Calculated properties

amorphous indium zinc oxide with an atomic In:Zn ratio of 2:1, In atom (with a share of the trapped electrons; neighbours O at 2.16, 2.17, 2.31 and 2.36 Å; nearest metal In at 3.04 Å; 2.89 Å from the defect) at interstitial H (charge -1; as a hydroxyl; nearest metals In at 2.3 Å, Zn at 2.3 Å, In at 2.4 Å, In at 2.5 Å and In at 2.9 Å) by r2SCAN (remark: such values missed their lab check, which had only other elements; a learned potential made the glass; it may ionize in a larger cell; metals trap two of the electrons, and in HSE06 such forms are almost never as stable as charge +1; includes a lasting rearrangement of the glass) => ¹¹⁵In quadrupole coupling C_Q (eQV_zz/h) 217 MHz, asymmetry η_Q of the quadrupole coupling tensor 0.50
AlMe3 adsorbed on a free monolayer of MoSe2, coverage 0.66 per nm², intact by r2SCAN+rVV10 => shortest adsorbate–surface Al–Se distance 2.94 Å
scission of surface-bound BHOH into surface-bound BH and OH on Ru(0001) by harmonic transition-state theory on optB88-vdW//rev-vdW-DF2 (remark: the same calculation in rev-vdW-DF2 missed its lab check on barriers; a bond is so stretched that an adsorbate may be little more than its pieces) => log10 of the forward rate constant in s⁻¹ at 200 °C -5.5, log10 of the forward rate constant in s⁻¹ at 300 °C -2.4, log10 of the forward rate constant in s⁻¹ at 400 °C -0.3
epitaxial Os lattice-matched in-plane to TiN(111), with a full layer of O at the positions of the next N atoms by r2SCAN+rVV10 (remark: this method missed its lab check on wetting; an idealized termination) => ΔE per atom for adding monolayer 1 from unstrained bulk metal (< 0 for wetting) 3.61 eV, incremental formation energy per atom of layer 2 vs. unstrained bulk metal -0.35 eV, incremental formation energy per atom of layer 3 vs. unstrained bulk metal 0.35 eV, γ(1 ML/substrate) − γ(bare substrate), with μ_metal = E_bulk 7.49 J/m2, adsorption energy per atom of the first monolayer, free-atom reference (positive = exothermic) 4.95 eV